Q: What does LAK give for TaReS2Se2 (P-6m2, no. 187)?
A: The density of states within about 0.2 eV of the Fermi level is 0.491 states/eV per atom, the spin polarisation near the Fermi level is 41.29 % and the largest spin moment on one atom is 0.879 μB.

Q: What does PBE+D3(BJ) give for CuInO2 (copper indium oxide) (P3m1, no. 156) (+3% uniaxial strain along [0001])?
A: The density of states within about 0.2 eV of the Fermi level is 0.456 states/eV per atom, the mean Fermi velocity is 1.805 10⁵ m/s, the energy relative to the unstrained cell is 2.819 meV/atom and the uniaxial stress, positive in tension is 2.091 GPa.

Task: estimate the PBE result for CsCl-type TiFe (remark: doubtful).
Answer: density of states within about 0.2 eV of the Fermi level 0.279 states/eV per atom

Task: estimate the PBEsol result for IrMn (Pm-3m, no. 221) (on the lattice of IrAl).
Answer: density of states within about 0.2 eV of the Fermi level 0.835 states/eV per atom, mean Fermi velocity 3.442 10⁵ m/s, spin polarisation near the Fermi level 75.66 %, largest spin moment on one atom 3.214 μB, Drude plasma energy (mean over directions) 5.502 eV and resistivity times mean free path, ρλ (mean over directions) 8.024 10⁻¹⁶ Ω m²

Task: estimate the PBE result for ZrTiCo2Si4 (Pm) (+3% biaxial strain in the (100) plane, other dimensions held).
Answer: density of states within about 0.2 eV of the Fermi level 0.553 states/eV per atom

Task: estimate the PBEsol result for CuGaS2 (P3m1) (-3% biaxial strain in the (0001) plane, other dimensions held) (remark: doubtful).
Answer: density of states within about 0.2 eV of the Fermi level 0.079 states/eV per atom and mean in-plane stress, positive in tension -6.340 GPa

Q: What does r2SCAN give for HgZnGaSb2 (P2/m, no. 10)?
A: The density of states within about 0.2 eV of the Fermi level is 0.391 states/eV per atom.

Task: estimate the PBEsol result for Sn2NbTiO6 (I4mm, no. 107) (+3% biaxial strain in the (001) plane).
Answer: density of states within about 0.2 eV of the Fermi level 0.326 states/eV per atom and mean in-plane stress, positive in tension 5.274 GPa

Task: estimate the PBE result for NbRuCoAl (P4mm, no. 99) (-2.4% biaxial strain in the (001) plane).
Answer: density of states within about 0.2 eV of the Fermi level 0.884 states/eV per atom, mean Fermi velocity 2.633 10⁵ m/s and mean in-plane stress, positive in tension -5.158 GPa

Task: estimate the LAK result for CoPdGe (P4/nmm, no. 129).
Answer: density of states within about 0.2 eV of the Fermi level 0.419 states/eV per atom, spin polarisation near the Fermi level -73.40 % and largest spin moment on one atom 1.176 μB

Q: What does LDA give for Ti2CSi (Pmmn, no. 59) (at 3 GPa)?
A: The density of states within about 0.2 eV of the Fermi level is 0.386 states/eV per atom.

Q: What does SCAN give for VZr (Pm-3m) (remark: not the ground state)?
A: The density of states within about 0.2 eV of the Fermi level is 0.637 states/eV per atom, the mean Fermi velocity is 4.827 10⁵ m/s, the spin polarisation near the Fermi level is -55.24 % and the largest spin moment on one atom is 1.992 μB.

Task: estimate the PBE result for PrY (R-3m, no. 166) (remark: not the ground state).
Answer: density of states within about 0.2 eV of the Fermi level 3.506 states/eV per atom, mean Fermi velocity 1.200 10⁵ m/s, spin polarisation near the Fermi level 61.20 % and largest spin moment on one atom 2.140 μB

Task: estimate the LDA result for Ga2B2N3P (P3m1, no. 156).
Answer: density of states within about 0.2 eV of the Fermi level 0.224 states/eV per atom

Task: estimate the SCAN result for LaTiO2Se (P4/mmm, no. 123).
Answer: density of states within about 0.2 eV of the Fermi level 0.368 states/eV per atom

Q: What does WC give for a 2D form of ordered Hf0.5Zr0.5BiBr (+1.5% biaxial strain in its plane)?
A: The density of states within about 0.2 eV of the Fermi level is 0.513 states/eV per atom.

Q: What does PBEsol give for NbMoO5 (Amm2, no. 38) (remark: doubtful)?
A: The density of states within about 0.2 eV of the Fermi level is 0.268 states/eV per atom.

Q: What does SCAN give for PtCu2 (P-3m1, no. 164) (+1.5% biaxial strain in the (0001) plane)?
A: The density of states within about 0.2 eV of the Fermi level is 0.365 states/eV per atom and the mean Fermi velocity is 8.307 10⁵ m/s.

Task: estimate the LDA result for FeCoB (Ima2, no. 46) (-1.5% biaxial strain in the (001) plane) (remark: doubtful).
Answer: density of states within about 0.2 eV of the Fermi level 0.821 states/eV per atom

Task: estimate the r2SCAN result for W3Ru (P2/m, no. 10) (+2.4% shear strain between [010] and [100]).
Answer: density of states within about 0.2 eV of the Fermi level 0.805 states/eV per atom, mean Fermi velocity 4.734 10⁵ m/s, energy relative to the unstrained cell 3.397 meV/atom and shear stress 2.967 GPa

Q: What does PBEsol give for CsCl-type indium monoselenide (remark: doubtful)?
A: The density of states within about 0.2 eV of the Fermi level is 0.381 states/eV per atom.

Task: estimate the PBE result for TaNb2N3 (P-6m2, no. 187) (remark: doubtful).
Answer: density of states within about 0.2 eV of the Fermi level 0.085 states/eV per atom

Q: What does PBE give for WAg (Cmmm, no. 65)?
A: The density of states within about 0.2 eV of the Fermi level is 0.703 states/eV per atom and the mean Fermi velocity is 5.366 10⁵ m/s.

Q: What does LDA give for Ga4NSb3 (P-4m2, no. 115) (on the lattice of In4NSb3)?
A: The density of states within about 0.2 eV of the Fermi level is 0.260 states/eV per atom.